In$_{3}$Ir (010) surface in Cmcm, #63, 9.6 Å thick layer by PBEsol => density of states N(E) averaged over approximately E$_{F}$ ± 0.2 eV 0.518 states/eV per atom
PtNb$_{2}$ in I4/mcm, #140 by HSE06 => density of states N(E) averaged over approximately E$_{F}$ ± 0.2 eV 0.666 states/eV per atom
NbSiSb (100) surface in P4/nmm, #129, 5.4 Å thick layer by r²SCAN => density of states N(E) averaged over approximately E$_{F}$ ± 0.2 eV 0.708 states/eV per atom
CuLa$_{2}$Si$_{2}$ in C2/m, #12 by HISS => density of states N(E) averaged over approximately E$_{F}$ ± 0.2 eV 0.471 states/eV per atom
PuSb in Fm-3m, (001) surface, 12.3 Å film by PBEsol => density of states N(E) averaged over approximately E$_{F}$ ± 0.2 eV 4.897 states/eV per atom, spin polarization near E$_{F}$ 97.08 %, largest local spin magnetic moment μ$_{spin}$ 4.915 Bohr magnetons
BiMg$_{8}$ (100) surface in I4/mmm, #139, 9.7 Å thick layer by r2SCAN+SOC => density of states N(E) averaged over approximately E$_{F}$ ± 0.2 eV 0.430 states/eV per atom
Al$_{3}$Cu$_{4}$Ag (11$\bar{2}$0) surface in P3m1, #156, 4.1 Å thick layer by HSE06 => density of states N(E) averaged over approximately E$_{F}$ ± 0.2 eV 0.341 states/eV per atom
Ti$_{5}$Sb (010) surface in Cmmm, #65, 13.0 Å thick layer by LDA => density of states N(E) averaged over approximately E$_{F}$ ± 0.2 eV 1.673 states/eV per atom
NbTi (110) surface in P4/nmm, #129, 6.9 Å thick layer by PBEsol => density of states N(E) averaged over approximately E$_{F}$ ± 0.2 eV 1.644 states/eV per atom
Sn$_{6}$Cu$_{5}$Au (11$\bar{2}$0) surface in R$\bar{3}$, #148, 10.8 Å thick layer by r2SCAN+D3(BJ)-ATM+SOC => density of states N(E) averaged over approximately E$_{F}$ ± 0.2 eV 0.411 states/eV per atom
Sn$_{2}$RhCa, (001)-oriented slab, thickness ~15 Å, In replacing the outermost Sn atoms by HSE06 (remark: doubtful) => density of states N(E) averaged over approximately E$_{F}$ ± 0.2 eV 0.413 states/eV per atom
MoTaN (010) surface in Cm, #8, 7.3 Å thick layer by r2SCAN+D3(BJ) => density of states N(E) averaged over approximately E$_{F}$ ± 0.2 eV 0.560 states/eV per atom
Y2BiTe in R-3m, (11-20) surface, 4.4 Å film by r2SCAN+D3(BJ)-ATM+SOC (remark: doubtful) => density of states N(E) averaged over approximately E$_{F}$ ± 0.2 eV 0.731 states/eV per atom
Zr$_{3}$C (11$\bar{2}$0) surface in R$\bar{3}$m, #166, 6.5 Å thick layer by PBEsol => density of states N(E) averaged over approximately E$_{F}$ ± 0.2 eV 1.148 states/eV per atom
Ti2N in P-31m, (10-11) surface, 12.9 Å film by LDA => density of states N(E) averaged over approximately E$_{F}$ ± 0.2 eV 0.950 states/eV per atom
Al$_{2}$CuNi$_{3}$Hf$_{2}$ (11$\bar{2}$0) surface in P3m1, #156, 4.1 Å thick layer by LDA => density of states N(E) averaged over approximately E$_{F}$ ± 0.2 eV 0.812 states/eV per atom